Calculated properties

When Y₃Mg₃RhCuAl [No. 174] is calculated with r2SCAN, the plasma frequency is 3.20 eV, the root-mean-square Fermi velocity is 3.09 ×10⁵ m/s, the resistivity–mean free path product (ρλ) is 18.2 ×10⁻¹⁶ Ω m², the minimum plasma frequency is 2.54 eV, the ωp,max is 4.22 eV and the ρλ product along the best axis is 10.9 ×10⁻¹⁶ Ω m². We ran r2SCAN on Ca₈PtAg₂ [No. 8] and found that its Ca 3d contribution to N(EF) in states per eV per Ca atom is 0.55, its Pt 5d contribution to N(EF) in states per eV per Pt atom is 0.081 and its Ag 4d contribution to N(EF) in states per eV per Ag atom is 0.027. We ran r2SCAN on HfZr2Pd2Cu2As4 [Pm] and found that its volume per atom is 17.6 Å^3/atom. When A-site-ordered BaNdMn₂O₆ is calculated with r2SCAN+U, the Mn local moment (4f moments not included) is 3.11 μB. When MnPdBr₆ [No. 12] is calculated with r2SCAN+U+rVV10, the hole effective mass along [101] is 0.81 m0, the hole effective mass along [10−1] is 6.5 m0 and the hole eff. mass (b direction) is 40 m0. We ran r2SCAN on Sc₅Mg₄Pd₂ [No. 55] and found that its average net Bader charge per Sc atom is 1.16 e, its average net Bader charge per Mg atom is 0.03 e and its average net Bader charge per Pd atom is -2.96 e. When La₃Y₂Au₃ [No. 71] is calculated with r2SCAN, the absorption cross section per unit volume of a small sphere in water from 400 to 700 nm is 25 μm²/μm³ and the absorption cross section per unit volume of a small sphere in water from 700 to 1350 nm is 6.0 μm²/μm³. We ran r2SCAN on V₂FePtN [No. 123] and found that its interband part of Im ε(ω) at a photon energy of 0.5 eV is 71, its interband part of Im ε(ω) at a photon energy of 0.75 eV is 61, its interband part of Im ε(ω) at a photon energy of 1 eV is 40, its interband part of Im ε(ω) at a photon energy of 1.25 eV is 32, its interband part of Im ε(ω) at a photon energy of 1.5 eV is 28 and its interband part of Im ε(ω) at a photon energy of 2 eV is 23. We ran r2SCAN on TiNb₃Ir₄ [No. 123] and found that its interband part of Im ε(ω) at a photon energy of 0.5 eV is 84, its interband part of Im ε(ω) at a photon energy of 0.75 eV is 48, its interband part of Im ε(ω) at a photon energy of 1 eV is 24, its interband part of Im ε(ω) at a photon energy of 1.25 eV is 14, its interband part of Im ε(ω) at a photon energy of 1.5 eV is 15 and its interband part of Im ε(ω) at a photon energy of 2 eV is 29. We ran r2SCAN+U on Ba3Fe2HfO8 [P-3m1] and found that its calculated energy gap is 3.11 eV. We ran r2SCAN on Ca₂Mg₂As₂O [No. 139] and found that its abs(CQ) for Mg is 8.72 MHz, its frequency of the uppermost Mg NQR line is 2.61 MHz, its zz component of the As electric-field-gradient tensor in its principal axis system is 2.23 ×10²¹ V/m², its η of the EFG at As is 0.00, its abs(CQ) for As is 16.8 MHz and its frequency of the uppermost As NQR line is 8.40 MHz. We ran r2SCAN on FrIrF₆ [No. 12] and found that its Ir 5d orbital occupancy per atom is 6.0, its VBM-referenced center of mass of the occupied Ir 5d partial DOS is -4.87 eV, its F 2p orbital occupancy per atom is 5.5 and its VBM-referenced center of mass of the occupied F 2p partial DOS is -4.26 eV. When CsAgLaBr5 [C2/c] is calculated with r2SCAN+rVV10, the m*_DOS (electrons) is 5.8 m0, the CB effective density of states at 300 K is 3.5e+20 cm^-3, the energy difference between the first and second conduction bands is 0.00 eV, the hole mass is 2.4 m0, the effective hole mass for density of states calculations is 2.1 m0 and the VB effective density of states at 300 K is 7.6e+19 cm^-3. We ran r2SCAN on TlScS₂ [No. 194] and found that its m*_DOS (electrons) is 4.2 m0, its CB effective density of states at 300 K is 2.2e+20 cm^-3, its energy difference between the first and second conduction bands is 0.00 eV, its hole mass is 0.37 m0, its effective hole mass for density of states calculations is 0.48 m0 and its VB effective density of states at 300 K is 8.4e+18 cm^-3. We ran r2SCAN on the Mössbauer signal from 193Ir nuclei in RhIrCuSi [No. 216] and found that its Ir IS vs. Ir metal is -0.80 mm/s and its Ir quadrupole splitting is 0.00 mm/s. We ran r2SCAN+rVV10 on Na3Tl3SnCl8 [R-3m] and found that its in-plane (ab) electron effective mass is 0.57 m0 and its effective electron mass in the c direction is 0.69 m0. When CaAg₄P₂ [No. 166] is calculated with r2SCAN, the density of electronic states at εF is 0.074 per eV per atom. When Ba₃Pt₈Ag [No. 160] is calculated with r2SCAN, the NN Pt–Pt separation is 2.72 angstrom, the dNN(Pt–Ag) is 3.12 angstrom and the dNN(Ba–Pt) is 3.14 angstrom. When NpBr₃F [No. 46] is calculated with r2SCAN+rVV10, the volume per atom is 28.0 Å^3/atom. When FeBPO₄(OH)₂ [No. 154] is calculated with HSE06, the calculated smallest direct gap is 4.05 eV. We ran r2SCAN on Ba₈PdAu₂ [No. 12] and found that its elastic stiffness constant C44 is 4.7 GPa, its elastic stiffness constant C55 is 7.6 GPa, its elastic stiffness constant C66 is 8.3 GPa, its elastic stiffness constant C15 is -2.6 GPa, its elastic stiffness constant C25 is -0.7 GPa and its elastic stiffness constant C35 is 0.4 GPa. When C₁₂H₁₂N₄O₄Zn [No. 2] is calculated with r2SCAN+rVV10, the ΔEf is -0.14 eV atom⁻¹. We ran r2SCAN on TiMo₄ [No. 166] and found that its NN Mo–Mo separation is 2.69 angstrom and its dNN(Ti–Mo) is 2.73 angstrom. We ran r2SCAN on La₂IrAgC [No. 123] and found that its reflectivity at 450 nm is 49 %, its reflectivity at 550 nm is 45 %, its reflectivity at 633 nm is 57 % and its reflectivity at 650 nm is 57 %. When Ca2ScGaSe5 [Cmc21] is calculated with r2SCAN, the electron effective mass along the a axis is 0.31 m0, the effective electron mass in the c direction is 0.60 m0 and the electron effective mass along the b axis is 2.5 m0. We ran r2SCAN on Ca₂IrInC [No. 123] and found that its elastic stiffness constant C11 is 146 GPa, its elastic stiffness constant C12 is 5.5 GPa, its elastic stiffness constant C13 is 36.0 GPa, its elastic stiffness constant C33 is 393 GPa, its elastic stiffness constant C44 is 46.2 GPa and its elastic stiffness constant C66 is 11.1 GPa. We ran GW (G0W0 from r2SCAN) on BaP₈ [No. 2] and found that its calculated smallest direct gap is 1.90 eV, its renormalisation factor Z at the valence-band maximum is 0.75, its quasiparticle weight at the conduction band minimum is 0.77, its calculated E_gap with SO coupling is 1.56 eV and its calculated smallest same-k valence-to-conduction gap with SOC is 1.90 eV. We ran r2SCAN on LaV2O6(IO3) [Pbcm] and found that its La 5d orbital occupancy per atom is 1.0, its VBM-referenced center of mass of the occupied La 5d partial DOS is -2.87 eV, its La 4f orbital occupancy per atom is 0.2, its VBM-referenced center of mass of the occupied La 4f partial DOS is -1.82 eV, its V 3d orbital occupancy per atom is 2.9 and its VBM-referenced center of mass of the occupied V 3d partial DOS is -3.11 eV. When FrNH₂ [No. 11] is calculated with HSE06, the calculated smallest direct gap is 2.67 eV, the calculated E_gap with SO coupling is 2.65 eV and the calculated smallest same-k valence-to-conduction gap with SOC is 2.65 eV. We ran r2SCAN on Pd₄Au₃Sn₂ [No. 12] and found that its K0 is 149 GPa. When Ti4CrAl3 [P4/mmm] is calculated with r2SCAN, the interband part of Im ε(ω) at a photon energy of 3 eV is 18 and the interband part of Im ε(ω) at a photon energy of 5 eV is 6.9. When CaZnBi [No. 12] is calculated with r2SCAN+rVV10, the Zn 3d orbital occupancy per atom is 10, the centroid of the occupied Zn 3d PDOS (EF = 0) is -7.94 eV, the Bi 6s orbital occupancy per atom is 1.9, the centroid of the occupied Bi 6s PDOS (EF = 0) is -11.46 eV, the Bi 6p orbital occupancy per atom is 4.7 and the centroid of the occupied Bi 6p PDOS (EF = 0) is -2.70 eV.